Computed values

* polar orthorhombic (Pca21) Hf0.5Zr0.5O2 with Ga on 12.5% of the cation sites and compensating vacancies on 3.12% of the O sites, (001) film at +2% biaxial strain, one quasi-random Hf14Zr14Ga4O62 cell: r²SCAN+rVV10 (remark: the polar phase is strongly distorted) mean q_B(Ga) 2.00 e